Calculated properties

Formula & Symmetry & System & observed & Method & Remark & Result \\
\hline
orthorhombic barium triselenide & Cmcm, no. 63 & - & BaSe3 (BaS3 type, P-421m): density 5.52 g/cm³ (X-ray powder diffraction) & DFT-HSE06 & - & lattice parameter a 8.538 Å; unit-cell parameter b 10.79 Å; length of lattice vector c 5.989 Å; density 4.503 g/cc; mean NN distance 2.585 Å; shortest interatomic contact 2.353 Å \\
monoclinic ordered W₀.₂₅Mo₀.₇₅S₀.₇₅Te₁.₂₅ & Pm, no. 6 & - & - & DFT-HSE06 & - & computed maximum bandgap in the neighbourhood of the Fermi energy 1.142 eV; computed energy gap between occupied and unoccupied states 1.142 eV \\
triclinic S₅Se₃Sn₃Ti & P1, no. 1 & neutral Sn-site vacancy (VSn) (site 1 of 3), calculated in a cell of 24 atoms & - & DFT-r2SCAN & doubtful: the average over energy may be far from the value at the Fermi level itself, and can even change the other way & DOS near E_F (about ±0.4 eV) 0.258 states/eV per atom \\
monoclinic As₅In₁₀N₂PSb₂ & Pm, no. 6 & - & - & DFT-PBEsol & - & density 5.753 g/cc; mean NN distance 2.499 Å; lattice parameter a 7.264 Å; unit-cell parameter b 4.174 Å; length of lattice vector c 17.55 Å; interaxial angle β in the conventional cell 97.99 ° \\
Ba2CaRuO6 & I4/m & - & - & DFT-PBEsol & not the ground state & B_0 122 GPa \\
monoclinic AgAs₃Sn₂ & Cc, no. 9 & substitutional In impurity at the Sn site (InSn) (site 2 of 2), substituted fraction x = 1/12 & - & TM & doubtful: it includes the strain energy of another functional's geometry & substitutional energy 0.03 eV \\
hexagonal AsRh₆Sn₃Sr & P6̄m2, no. 187 & neutral Rh-site vacancy (VRh) (11-fold site), 33-atom cell, μ_i = μ_i(pure element) & - & DFT-r2SCAN & - & formation energy 1.40 eV \\
tetragonal ordered TiTa₀.₅Nb₀.₅Co₆ & P4/mmm, no. 123 & neutral Ti-site vacancy (VTi), calculated in a cell of 32 atoms & - & DFT-r2SCAN & - & average outward breathing displacement of the defect's nearest neighbours -0.096 Å; maximum change in position of a host atom 0.100 Å \\